Within DFT-PBEsol, Ta5VPdAu in Pmm2 (1 + 1 superlattice) is found to have a formation energy of -0.10 eV per atom.